Calculated properties

[the study of a defect in HSE06 (with r2SCAN's lattice and size correction)] chalcopyrite MgSiP2 in I-42d, P vacancy: donor level below the CBM (HSE06) = 0.89 eV, acceptor transition level of the defect above the valence band maximum (HSE06) = 1.45 eV, HSE06 energy separation between the deepest anion vacancy level and the nearer band edge = 0.89 eV